Calculated properties

[vdW-DF-cx] Ta4N5 (I4/m, no. 87): DOS near E_F (about ±0.2 eV) = 0.175 states/eV per atom
[r2SCAN meta-GGA] BiSbCrO5 (P-1, no. 2): magnetic moment = 0.38 μB/atom
[PET-OMat-S+D3(BJ) (machine-learned potential)] In2TeS4 (C2/m, no. 12): volume per atom = 25.4 Å^3/atom
[DFT (PBEsol)] Na2GeI4 (I4/mmm, no. 139): volume per atom = 38.0 Å^3/atom
[PET-OMAD-S+D3(BJ) (machine-learned potential)] Sb4S2Se3Te (Pm, no. 6) (remark: without LO-TO splitting): highest Γ-point phonon frequency = 244 cm-1
[PET-OMat-S (machine-learned potential)] GaIn4P2As3 (R3m, no. 160) (remark: without LO-TO splitting): highest Γ-point phonon frequency = 329 cm-1
[r2SCAN+D3(BJ)] Ta2PdS6 (C2/m, no. 12), -0.75% biaxial strain in the (001) plane: distance from tantalum to the furthest atom in its first coordination sphere = 2.605 Å, out-of-plane strain normal to (001) = 0.216 %
[PET-OMat-S (machine-learned potential)] NbRu5Ge4 (P4/mmm, no. 123): bulk modulus B_0 = 209 GPa
[MACE-MPA-0 (machine-learned potential)] Ni3Cd4 (R-3m, no. 166): bulk modulus B_0 = 69 GPa
[DFT-LDA] Ir3PtNi2 (P3m1, no. 156): heat of formation = 0.12 eV atom⁻¹
[DFT (PBEsol)] MnIr3Al2 (P4/mmm) (remark: not the ground state): calculated band gap = 0.00 eV
[SevenNet-0 (machine-learned potential)] BaMnOsO6 (P312, no. 149): Hill shear modulus = 27.17 GPa, isotropic Young's modulus in the Voigt–Reuss–Hill (VRH) scheme = 73.30 GPa, elastic stiffness constant C11 = 139.8 GPa, elastic stiffness constant C12 = 83.86 GPa, elastic stiffness constant C13 = 50.66 GPa, elastic stiffness constant C33 = 101.8 GPa
[DFT (PBEsol)] MgCdZn2Se2S2 (Cm, no. 8): calculated lowest direct band-gap energy E_dir = 1.349 eV
[r2SCAN meta-GGA] RhGeS (P21/c, no. 14), on the lattice of RhSnS: energy at which optical absorption first reaches 10 per micrometre = 0.733 eV, reflectance R at λ = 589 nm = 49.65 %, n(589 nm) = 4.426, k (589 nm) = 2.392, n(193 nm) = 1.185, k (193 nm) = 1.897
[SevenNet-l3i5 (machine-learned potential)] Al6AsN5 (P31m, no. 157): bulk modulus B_0 = 163 GPa
[HSE06 hybrid DFT] Cs2Cd2PBi (P4mm, no. 99): volume per atom = 34.4 Å^3/atom